Formula  Symmetry  Case  Method  Remark  Result  expt.
body-centered cubic Ba  -  -  DFT-HSE06  -  theoretical density 3.40 g/cm^3  density 3.62 g/cm³ (cubic)
Zr2Te3  R-3, No. 148  -  DFT-PBEsol  -  logarithmically averaged phonon energy ħω_log 9.7 meV; London magnetic penetration depth of the defect-free crystal 89 nm; ξ_clean 743 nm; product λ⟨ω²⟩ of EPC constant and mean square phonon frequency 81 meV²  -
Sr4GeAs4  P-43n  -  r2SCAN+rVV10  -  theoretical density 4.59 g/cm^3; decomposition energy (negative if stable) -30 meV atom⁻¹; E_coh 3.87 eV/atom  -
RhPrBr  P-3m1, No. 164  -  DFT-HSE06  4f levels left out  calculated bandgap 0.00 eV  -
RhNb2Zr2  I4/mmm, No. 139  -  DFT-PBEsol  -  total magnetic moment per atom 0.00 μB per atom  -
Ti2BaO5  Cmcm, No. 63  gap: HSE06, wavelength: 589, thickness: 500  an independent-particle absorption spectrum (r2SCAN, shifted to HSE06's gap)  -  calculated energy of the absorption threshold above the fundamental gap 0.33 eV; refractive index at 589 nm 2.31; optical birefringence at 589 nm 0.169  -
Zr4Zn2O  C2/m  -  DFT-r2SCAN  -  theoretical density 6.92 g/cm^3; decomposition energy (negative if stable) 26 meV atom⁻¹; E_coh 5.10 eV/atom; electronic DOS g(E_F) 0.87 per eV per atom  -
Cu4Te5S  Pmmn  -  phonons alone in r2SCAN, at 300 K  -  electronic mean free path ℓ at T = 300 K calculated with r²SCAN 2.4 nm  -